DFT results

| Compound | Space group | System | Functional | Remark | Result |
|---|---|---|---|---|---|
| quartz (SiO2) | P3_221 | Al on the Si site | DD-RSH-CAM | a lower state may be missing; this method missed its lab check on levels | ZPL (e⁻ capture at q = 0) 7.38 eV; Franck-Condon shift dFC for capture of an electron by a center of charge 0 1.85 eV; mean phonon energy Eph for capture of an electron by the 0 charge state 92 meV; lower limit of the Huang-Rhys parameter for electron capture at q = 0 20.0; classical activation energy for non-radiative electron capture by a centre of charge 0 4.15 eV; luminescence band maximum for radiative capture of an electron by the defect with charge 0 5.54 eV |
| the reaction SiN(CH3)2* → N(CH3)2* + Si* on Mo(321) | - | - | r2SCAN+rVV10//rev-vdW-DF2 | not checked against measurements | ΔE of reaction with adsorbates at infinite separation -0.86 eV |
| pristine surface of amorphous InGaZnO4 | - | surface Zn atom (bonded to 3 O, and to Cl of the adsorbate; 2.7 Å below the adsorbate-free surface's top heavy atom) beside intact adsorbed BCl3, coverage 0.86 per nm² | r2SCAN ΔSCF on r2SCAN+rVV10 geometries | its lab check passed, but had no case like this; one small patch, and a learned potential made the glass; partly dissociated, with a bond stretched by over 18%; at best metastable, as a reacted form is lower | Zn 2p3/2 BE shift from the substrate signal 0.23 eV; initial-state Zn 2p3/2 chemical shift referenced to the substrate signal 0.18 eV; core-hole screening contribution to the Zn 2p3/2 BE shift relative to the substrate signal 0.05 eV |
| fluorinated (-111) face of monoclinic-phase HfO2 carrying 18.3 fluorine atoms per square nanometer | - | C atom (bonded to H and 2 O) of intact adsorbed HCOOH, coverage 0.76 per nm² | HSE06 ΔSCF on r2SCAN+rVV10 geometries | not checked against measurements; the surface is metastable, as it has a lower form; a bond of the surface opens; less sure, as electrons probably drifted into a level that the hole pulls down | C 1s core-level shift relative to C bonded to H and 2 O in gas-phase HCOOH 0.91 eV |
| diamond-cubic Si Σ17 (334)/[1-10] symmetric tilt GB | - | - | PBEsol | not checked against measurements; may depend on the cell's size | grain boundary energy per unit area 0.552 J m-2 |
| clean Ru(0001) vs. amorphous HfO2 with 6.7 OH/nm² | - | initial uptake of bis(ethylcyclopentadienyl)ruthenium after the inhibitor butanal (100 Pa; a full layer wherever it stays), precursor at 10 Pa | transition-state theory on r2SCAN+rVV10 (no better than guessing on published processes) | this method missed its lab check on sticking probabilities; first steps on ideal surfaces, not a film's selectivity; one patch of a glass that a learned potential made; the limits are for a further step that takes 1 s or no time; this approach missed its lab check on selectivity; uptake on HfO2 is rough; uptake on Ru(0001) is rough | log10 uptake-rate ratio, Ru(0001) over HfO2, at 150 °C (lower bound) -12.4; orders of magnitude by which uptake on Ru(0001) is faster than on HfO2 at 150 °C, upper limit 2.9 |
| hydrogen interstitial defect in amorphous In-Ga-Zn oxide of metal composition In:Ga:Zn = 1:4:1 | - | 174-atom sample no. 6 | r2SCAN | a learned potential made the glass; not checked against measurements | E_mean over all O sites − E_min (lowest found), charge state +1 1.01 eV; σE over all O sites, q = +1 0.40 eV |
| Co_4 adsorbed on the (2×2) O(hcp)/Ru(0001) surface at 0.25 ML O coverage | - | unreacted with the surface | RPBE | the same calculation in r2SCAN+rVV10 missed its lab check; a larger cell may hold a lower, longer shape; rests on an intact structure that is metastable against reacting with the surface | energy of the heaped or upright form less the flat-lying form 0.36 eV |